Within SOGGA, the (11-20) surface of rhombohedral InAl<sub>4</sub>P<sub>3</sub>Sb<sub>2</sub> (space group No. 160) (d<sub>slab</sub> = 4.1 Å) is found to have a valence band maximum below the vacuum level of 5.5 eV. monoclinic Pd<sub>5</sub>Pt<sub>3</sub>Zn<sub>3</sub> (space group No. 8) was studied in GGA-PBEsol, where its computed VBM–CBM gap equals 0.0 eV. A (110) surface slab of Au<sub>8</sub>Sb (approximately 13 Å thick, with Pd on the outermost Au sites) was studied in r²SCAN, where its density of states within about 0.2 eV of the Fermi energy equals 0.346 states/eV per atom. Within HSE, the (010) surface of Bi3SbTe6 (space group P21/m) (4.3 Å film) is found to have a computed min. direct gap of 1.720 eV. The (110) surface of tetragonal Zr<sub>2</sub>NbBi (space group No. 123) (d<sub>slab</sub> = 7.8 Å) was studied in MACE-MPA-0 (machine-learned potential), where its surface energy per unit area equals 1.1 J/m². Within rev-vdW-DF2, an atomically thin sheet of hexagonal PbZnSe<sub>2</sub> (space group No. 186) (thickness 1 layer) is found to have a cleaving energy of 0.8 J/m². Within GGA-PBEsol, Hf2RhZn (space group P4/mmm) is found to have a lowest q = 0 optical phonon frequency ν<sub>opt</sub> (minus sign if imaginary) of 89.57 cm^-1. Within HSE, Tl3AgH4 (space group Imm2) is found to have a median of the energy distribution of optical transitions of 3.696 eV.